Computed values

[r2SCAN meta-GGA] GeSiO4 [P2, #3] (remark: doubtful): hole conductivity effective mass (directional harmonic mean) = 4.886 mₑ
[DFT-LDA] AgScF4 [R-3m, #166] (remark: doubtful): hole conductivity effective mass (directional harmonic mean) = 3.526 mₑ
[GLLB-SC] InGa3N4 [Amm2, #38]: hole conductivity effective mass (directional harmonic mean) = 0.334 mₑ
[GFN1-xTB (tight binding)] silicon carbide [P63/mmc, #194] (remark: doubtful): hole conductivity effective mass (directional harmonic mean) = 1.696 mₑ [observed: SiC (α, hexagonal, P63mc): hole mass 1 m_e]
[DFT-LDA] HfPtS4 [P2/m, #10]: hole conductivity effective mass (directional harmonic mean) = 0.551 mₑ
[mBJ] HfSiC2 [R3m] (remark: doubtful): hole conductivity effective mass (directional harmonic mean) = 1.285 mₑ
[r2SCAN meta-GGA] ZrSiN2O [Cc] (remark: doubtful): hole conductivity effective mass (directional harmonic mean) = 2.027 mₑ
[DFT (PBEsol)] CdInAlO4 [R3m], +1.6% biaxial strain in the (11-20) plane, other dimensions held (remark: doubtful): hole conductivity effective mass (directional harmonic mean) = 2.699 mₑ